crystal, symmetry, system, functional, remark, result
Ta2WMo2, I4mm, +0.75% biaxial strain in the (001) plane, PBE, -, "density of states within about 0.2 eV of the Fermi level 0.509 states/eV per atom; energy relative to the unstrained cell 2.627 meV/atom; mean in-plane stress, positive in tension 3.336 GPa"
AuInSSe, R3m, -, LDA, -, density of states within about 0.2 eV of the Fermi level 0.468 states/eV per atom; mean Fermi velocity 5.736 10⁵ m/s
Al3Fe, Pm-3m, -1.2% equibiaxial strain in (110), rev-vdW-DF2, doubtful, "density of states within about 0.2 eV of the Fermi level 0.710 states/eV per atom; mean Fermi velocity 3.777 10⁵ m/s; energy relative to the unstrained cell 3.267 meV/atom; mean in-plane stress, positive in tension -3.203 GPa"
omega-tantalum, -, -, PBE, "doubtful: the average over energy may be far from the value at the Fermi level itself, and can even change the other way", density of states within about 0.2 eV of the Fermi level 1.091 states/eV per atom
ZrNiGe2Si2, F222, -, PBE, -, density of states within about 0.2 eV of the Fermi level 0.589 states/eV per atom
W4N3, I4/mmm, -, PBEsol, -, density of states within about 0.2 eV of the Fermi level 0.716 states/eV per atom
Cu2NF, P-4m2, at 15 GPa, PBE+D3(BJ), -, density of states within about 0.2 eV of the Fermi level 0.291 states/eV per atom; mean Fermi velocity 3.768 10⁵ m/s
Co3Fe, Pm-3m, -, r²SCAN+rVV10, -, density of states within about 0.2 eV of the Fermi level 0.586 states/eV per atom; mean Fermi velocity 4.941 10⁵ m/s; spin polarisation near the Fermi level -58.43 %; largest spin moment on one atom 2.876 μB
SnTiSSe3, P3m1, on the lattice of SnGeSSe3, PBE+D3(BJ), -, density of states within about 0.2 eV of the Fermi level 0.148 states/eV per atom
Ta3Nb2C5, Cm, -, optB88-vdW, -, density of states within about 0.2 eV of the Fermi level 0.794 states/eV per atom
Mo2Co, Fm-3m, at p = 3 GPa, PBEsol, -, density of states within about 0.2 eV of the Fermi level 1.244 states/eV per atom
Ti3Pd3GeSi2, P-62m, -1.2% biaxial strain in the (0001) plane, PBEsol, -, "density of states within about 0.2 eV of the Fermi level 0.544 states/eV per atom; energy relative to the unstrained cell 3.827 meV/atom; mean in-plane stress, positive in tension -3.025 GPa"
BaNiOSe, Cmcm, -, PBE, -, density of states within about 0.2 eV of the Fermi level 0.702 states/eV per atom
RuCoPtCu, P4mm, -, PBEsol, -, density of states within about 0.2 eV of the Fermi level 0.882 states/eV per atom; mean Fermi velocity 3.157 10⁵ m/s; spin polarisation near the Fermi level -19.30 %; largest spin moment on one atom 0.472 μB
body-centered cubic barium, -, -, AM05, -, "density of states within about 0.2 eV of the Fermi level 1.241 states/eV per atom; mean Fermi velocity 3.660 10⁵ m/s; Drude plasma energy (mean over directions) 3.051 eV; resistivity times mean free path, ρλ (mean over directions) 22.55 10⁻¹⁶ Ω m²"
Fe7Co, Im-3m, +2% equibiaxial strain in (001), WC, -, density of states within about 0.2 eV of the Fermi level 0.799 states/eV per atom; spin polarisation near the Fermi level 27.01 %; largest spin moment on one atom 2.483 μB